According to PBE, KRbAl2Ge2O8 in P3 (remark: doubtful: the cell and its end members may not have kept one structure) has a RbAlGeO4–KAlGeO4 mixing energy (P63 endmembers as reference) of 1.078 meV atom⁻¹.